First-principles data

HfZrW₂Si₄ (Pmmm) was studied in PET-OMat-S (machine-learned potential), where its volume per atom equals 16.1 Å3/atom.